A surface Zn atom (bonded to 3 O, and to F of the adsorbate; 1.2 Å below the adsorbate-free surface's top heavy atom) beside reacted HF (split into F (on Zn) and H (on O)) on hydroxylated w-ZnO(0001) with a bridging OH coverage of 5.6 nm⁻² (surface concentration Γ = 0.92 nm⁻²) was studied in r2SCAN ΔSCF on r2SCAN+rVV10 geometries (remark: its lab check passed, but had no case like this; the slab has an unscreened polarization field; other products may be lower), where its final-state (screening) part of the Zn 2p3/2 shift (relative to the substrate's own line) equals 0.35 eV.